First-principles data

| Compound | Space group | Case | Functional | Remark | Density of states within about 0.2 eV of the Fermi level [states/eV per atom] |
|---|---|---|---|---|---|
| MgSc3C | Cmmm, #65 | on the lattice of MgSc3O | BEEF-vdW | doubtful: the average over energy may be far from the value at the Fermi level itself, and can even change the other way | 1.165 |
| NbPd7 | Fm-3m, #225 | at 3 GPa | HSE06 | - | 0.367 |